Calculated properties

With HSE06 hybrid DFT, we obtain for Cs₄PbGe₃ [P4̄3n] a calculated direct band gap of 1.79 eV and a calculated E_gap with SO coupling of 1.65 eV.
With r2SCAN meta-GGA, we obtain for Gd₃InO₆ [R3̄] a V/N of 15.1 Å³ per atom.
With r²SCAN+rVV10, we obtain for Mo₂AsTe₄(0001) [P3̄m1] a surface formation energy of 0.20 J m⁻².
Calculations on Si₂(CN₂)N₂ [C2] with r²SCAN+rVV10 yield a formation energy of -0.81 eV/atom.
Calculations on Be₂GeO₄ [Pmn2₁] with r2SCAN meta-GGA yield a density ρ of 3.92 g/cm³ and a cohesive energy (E_coh) of 5.64 eV/atom. In experiments on Be2GeO4 (R-3), the density is 3.868 g/cm³.
Calculations on ZnSnAsP [I2₁2₁2₁] with r2SCAN meta-GGA yield a density ρ of 5.04 g/cm³, a decomposition energy ΔEd (compound minus competing phases) of 5 meV per atom and a cohesive energy (E_coh) of 3.00 eV/atom.
With r2SCAN meta-GGA, we obtain for Zr4Mo [P-1] a V/N of 21.3 Å³ per atom.
Calculations on Cs₃TaTe₂S₂ [Pnma] with r²SCAN+rVV10 yield a density ρ of 4.46 g/cm³, a decomposition energy ΔEd (compound minus competing phases) of 31 meV per atom and a cohesive energy (E_coh) of 3.99 eV/atom.